Crystal & Symmetry & Case & Functional & Remark & Result \\
\hline
a bilayer of SnSSe (Se-Sn-S from the bottom) on SnSSe (S-Sn-Se from the bottom) in AbC AbC stacking & - & sites lettered from the bottom, anions in capitals & rev-vdW-DF2 with spin-orbit coupling & not checked against measurements & valence band maximum relative to the vacuum above (at Γ) -6.316 eV; share of the valence band maximum on layer 1 from the bottom 50 %; share of the valence band maximum on layer 2 from the bottom 50 %; conduction band minimum relative to the vacuum above (at M) -5.699 eV; share of the conduction band minimum on layer 1 from the bottom 50 %; share of the conduction band minimum on layer 2 from the bottom 50 % \\
amorphous In-Ga-Zn-O (In:Ga:Zn = 2:1:1) & - & Ga atom (bonded to 4 O; 3.85 Å from the defect) at an O vacancy with one H 3.7 Å away (charge -1; as H on metal; the missing O was bonded to 1 In, 1 Ga and 1 Zn; the metals nearest to the vacant site are In at 2.2 Å, In at 2.6 Å, Ga at 3.3 Å, Zn at 3.6 Å and Ga at 3.8 Å) & DFT-r2SCAN & such values missed their lab check; a learned potential made the glass; it may ionize in a larger cell; metals trap two of the electrons, and in HSE06 such forms are almost never as stable as charge +1; includes a lasting rearrangement of the glass & quadrupole coupling C_Q of ⁷¹Ga 10.1 MHz; field-gradient asymmetry η 0.52 \\
uncovered (110) surface of SnO₂ with the rutile structure & - & ordered monolayer of the alcohol C12H26O (R-OH → RO* + H*, R = dodecyl, H* on a surface anion), 2.33 × 10¹⁴ molecules/cm², 1 per cell & optB88-vdW on rev-vdW-DF2 geometries & this kind of calculation missed its lab check; sensitive to the slab's thickness; such changes were mostly too negative & change in work function on coating (the step in the vacuum level, with no band bending) -1.23 eV \\
*N₂O → *NO + *N on CO*-precovered Mo(110), 10.7 CO* nm⁻² & - & surface cell area 1.12 nm² & r²SCAN+rVV10//rev-vdW-DF2 & not checked against measurements; an adsorbed state may be short-lived & reaction energy (each species adsorbed separately) -1.64 eV \\
amorphous Ga-Zn-O with Ga:Zn = 2:1 & - & Ga atom (bonded to 4 O; 3.68 Å from the defect) at an O vacancy (charge +2; the missing O was bonded to 2 Ga and 1 Zn; nearest metals Ga at 1.9 Å, Ga at 2.1 Å, Zn at 2.5 Å, Ga at 3.4 Å and Ga at 3.5 Å) & DFT-r2SCAN & such values missed their lab check; a learned potential made the glass & quadrupole coupling C_Q of ⁷¹Ga 21.9 MHz; field-gradient asymmetry η 0.63 \\
amorphous In-Ga-Zn-O (In:Ga:Zn = 3:2:1) & - & Ga atom (neighbours O at 1.81, 1.85, 1.98 and 2.30 Å; H at 1.66 Å; nearest metal In at 3.26 Å; 1.66 Å from the defect) at an O vacancy holding one H (charge -1; as H on metal; the missing O was bonded to 2 In, 1 Ga and 1 Zn; nearest metals Zn at 1.8 Å, Ga at 2.0 Å, In at 2.2 Å, In at 2.6 Å and In at 3.3 Å) & LAK on r²SCAN geometries & such values missed their lab check; a learned potential made the glass; it may ionize in a larger cell; metals trap two of the electrons, and in HSE06 such forms are almost never as stable as charge +1; includes a lasting rearrangement of the glass & quadrupole coupling C_Q of ⁷¹Ga -21.3 MHz; field-gradient asymmetry η 0.82 \\
cyclo-[CCCHCHCHCH] on Si-terminated Mo₅Si₃(110) & - & - & optB88-vdW//rev-vdW-DF2 & the same calculation in rev-vdW-DF2 missed its lab check & formation energy (against CH4(g) and H2(g)) 5.97 eV \\
pristine monoclinic HfO₂(001) & - & surface Hf atom (bonded to 6 O; 0.9 Å below the adsorbate-free surface's top heavy atom) beside intact adsorbed Ru(EtCp)2, adsorption density 0.95 nm⁻² & r²SCAN ΔSCF on r²SCAN+rVV10 geometries & its lab check passed, but had no case like this; the surface is metastable, as it has a lower form; partly dissociated, with a bond stretched by over 18%; a bond of the surface opens; less sure for a transition metal in a compound & initial-state part of the Hf 4f7/2 shift (relative to the substrate's own line) -0.11 eV \\
gas-phase reaction WOCl₄ + CH₃CH₂OH → WO(CH₃CH₂O)Cl₃ + HCl & - & - & transition-state theory with Eckart tunneling on PBE0-D3(BJ)//ωB97X-D3(BJ) & the same calculation in ωB97M-V missed its lab check on rates; overstated, as the saddle lies below the reactants & log10 of the rate constant in cm³ molecule⁻¹ s⁻¹ (100 °C, high-pressure limit) -13.5; log10 of the rate constant in cm³ molecule⁻¹ s⁻¹ (200 °C, high-pressure limit) -13.8; log10 of the rate constant in cm³ molecule⁻¹ s⁻¹ (300 °C, high-pressure limit) -13.9; log10 of the rate constant in cm³ molecule⁻¹ s⁻¹ (400 °C, high-pressure limit) -14.0 \\
aqueous oxidation of the Ge-Ge bond of GeH-Ge at a corner of a ten-atom cage cut from germanium and capped with H, as on a (111) face (a cluster model of germanium) by H2O2 & - & single-step oxidation in 1 M etchant, 3 extra water molecules treated explicitly & ωB97M-V/SMD//B3LYP-D4 & this method missed its lab check; the change with temperature is unreliable; B3LYP-D4 and ωB97M-V disagree, so the saddle may be misplaced; probably too high, as this functional overestimates saddles with a long O-O bond; ωB97M-V's barriers for Ge and SiGe are far above those from measured etch rates & Gibbs energy barrier at 80 °C (largest rise from the reactants or any minimum reached first) 185.8 kJ/mol; log10 of the Eyring rate per bond in s⁻¹ (80 °C, 1 mol/L of etchant) -14.6 \\
gaseous SeMeCl & - & name: chloro(methyl)selenium & binary-encounter-Bethe (BEB) theory on G0W0 levels//ωB97X-D3(BJ) & not checked against measurements & total electron-impact ionization cross section at 70 eV 11.1 Å²; total electron-impact ionization cross section at 100 eV 10.5 Å²; total electron-impact ionization cross section at 200 eV 7.93 Å²; total electron-impact ionization cross section at 500 eV 4.47 Å²; total electron-impact ionization cross section at 1000 eV 2.66 Å² \\
perovskite CaTiO3 with 1 Nd for Ca and 1 Al for Ti in 8 formula units & - & one quasi-random cell, stress-free, space group P1, pseudocubic axes a ≤ b ≤ c & PBEsol on r²SCAN+rVV10 geometries & this method missed its lab check & optical permittivity along a 5.92; optical permittivity along b 5.96; optical permittivity along c 5.89 \\
a bilayer of GaSe-type Ga2SSe (Se-Ga-Ga-S from the bottom) on GaSe-type Ga2SSe (S-Ga-Ga-Se from the bottom) in AbbA BccB stacking & - & sites lettered from the bottom, anions in capitals & HSE06 on r²SCAN+rVV10 geometries & not checked against measurements & calculated band gap 2.67 eV \\
zinc-blende InP & F-43m & vacancy on P's site, charge +1 & r²SCAN + T-matrix & not checked against measurements; the defect's scattering is probably a little low; a charged defect's resonance can depend on the cell's size; a lower structure may have been missed; this charge state may not be the stable one & lowest resonant phonon-scattering frequency (sharp or broad, from the scattering phase shifts) 1.0 THz \\
amorphous InGaZnO4 with 6.9 OH per nm² & - & band of the O-H stretch of weakly hydrogen-bonded OH bonded to Ga and In (one mode per cell) at the reacting site after the step O-Si(SiCl3)Cl2* + H2O → O-Si(SiCl3)Cl(OH)* + HCl (earlier: Si2Cl6 binds at O-H and loses Cl as HCl; SiCl3 = trichlorosilyl), 1.2 nm² cell & r²SCAN+rVV10 & such values missed their lab check in r2SCAN+rVV10; one small patch, and a learned potential made the glass; the product may have lower forms & harmonic wavenumber 3716 cm-1; harmonic wavenumber with D in place of H 2704 cm-1 \\
Si–H bond-breaking reaction of the model silicon cluster Si(SiH₃)₃-H with OH⁻ in water & - & explicit solvation by 4 further H2O, 1 mol dm⁻³ etchant, by an associative mechanism & ωB97M-V/C-PCM//B3LYP-D4 & this method missed its lab check & Gibbs energy barrier at 25 °C (largest rise from the reactants or any minimum reached first) 78.0 kJ/mol; log10 of the Eyring rate per bond in s⁻¹ (25 °C, 1 mol/L of etchant) -0.9 \\